1. rhombohedral Ba3MgY3Se8 (R-3m), neutral Se self-interstitial, 30-atom simulation cell: r2SCAN DOS near EF (about ±0.4 eV) 0.251 states/eV per atom
2. orthorhombic YPdGa (Pnma), (001)-oriented surface, 3.8-Å-thick slab: HSE06 DOS near EF (about ±0.2 eV) 0.603 states/eV per atom
3. orthorhombic Sr2Ag4BiSb3 (C222), Si at the Sb position (4-fold site), on 1 of 9 sublattice sites: r2SCAN (remark: doubtful) energy of substitution 0.9 eV
4. monoclinic Cu3SnSb (P2_1/m): AM05 DOS near EF (about ±0.4 eV) 0.364 states/eV per atom
5. tetragonal BaPtGaSn2 (I4mm), Sb at the Sn position, with 5% antimony: r2SCAN DOS near EF (about ±0.4 eV) 0.350 states/eV per atom
6. Zr2Sn3S5Se5 (P3m1), Br substituting for S (site 3 of 5), 1 in 15: rVV10 (remark: doubtful: the moment doesn't fit the electron count, so bands are partly filled on this k-mesh) total spin moment ms of the cell 0.547 μB, largest single-site spin moment (m_max) 0.097 μB
7. orthorhombic InGaS2Se (Cmc2_1), free-standing 2D crystal, layer number N = 1: rVV10 cleavage energy Ecl 0.4 J m⁻²
8. MgHf2Ni2 (P4/mbm): r2SCAN formation enthalpy -0.4 eV per atom
9. Rh2Sn3 (P63/mmc), (11-20) surface, 8.3 Å film: vdW-DF3-opt1 electron work function 4.7 eV
10. Ti4Rh5Al (P4/mmm), (101) surface, 8.6 Å film: r2SCAN average nearest-neighbour interatomic distance 2.527 Å, distance between the top and bottom atomic planes of the slab 8.110 Å, minimum nearest-neighbour distance 2.456 Å
11. tetragonal ThAgAsO (P4/nmm): HSE06 calculated Eg 0.5 eV
12. tetragonal Cd4SnSe5 (I4/mmm), (100)-oriented surface, 6.0-Å-thick slab: r2SCAN surface formation energy 0.6 J m⁻²